DFT results

Formula & Space group & Case & Method & Remark & Result \\
\hline
monoclinic AlCu & C2/m, no. 12 & substitutional Ru on the Cu site, the 4i Cu site whose nearest neighbor is Al at 2.49 Å, cell with β = 125° & RPBE & not checked against measurements & formation energy relative to that of Ru's most stable site (extreme Cu-rich limit, where a native defect costs no energy) 0.00 eV; formation energy relative to that of Ru's most stable site (extreme Al-rich limit, where a native defect costs no energy) 0.00 eV; formation energy relative to that of Ru's most stable site (chemical potentials midway between their two extremes) 0.00 eV \\
Al3Ti & I4/mmm & Ru on Al's site, the 4d Al site, D022 structure & RPBE & not checked against measurements & formation energy relative to that of Ru's most stable site (extreme Al-rich limit, where a native defect costs no energy) 2.31 eV; formation energy relative to that of Ru's most stable site (extreme Ti-rich limit, where a native defect costs no energy) 0.00 eV; formation energy relative to that of Ru's most stable site (chemical potentials midway between their two extremes) 1.11 eV \\
cubic AlRh & Pm$\bar{3}$m, no. 221 & substitutional Ru on the Al site & DFT (PBEsol) & not checked against measurements; it's magnetic in only some functionals & formation energy relative to that of Ru's most stable site (extreme Rh-rich limit, where a native defect costs no energy) 1.29 eV; formation energy relative to that of Ru's most stable site (extreme Al-rich limit, where a native defect costs no energy) 4.97 eV; formation energy relative to that of Ru's most stable site (chemical potentials midway between their two extremes) 3.13 eV \\
trigonal Al$_{3}$Ni$_{2}$ & P$\bar{3}$m1, no. 164 & substitutional Ru on the Al site, the 2d Al site & RPBE & not checked against measurements & formation energy relative to that of Ru's most stable site (extreme Ni-rich limit, where a native defect costs no energy) 2.23 eV; formation energy relative to that of Ru's most stable site (extreme Al-rich limit, where a native defect costs no energy) 3.07 eV; formation energy relative to that of Ru's most stable site (chemical potentials midway between their two extremes) 2.52 eV \\